We ran r²SCAN + spin-orbit coupling on orthorhombic Mg1 O6 Pd1 Pt2 in Cmmm and found that its valence spin splitting is 0.00 meV, its valence spin splitting coefficient α is 0.00 eV Å, its conduction spin splitting is 0.00 meV and its conduction spin splitting coefficient α is 0.00 eV Å. We ran r²SCAN + spin-orbit coupling on NaPb2BiCl8 in P2/m and found that its valence spin splitting is 0.00 meV, its valence spin splitting coefficient α is 0.00 eV Å, its conduction spin splitting is 0.00 meV and its conduction spin splitting coefficient α is 0.00 eV Å.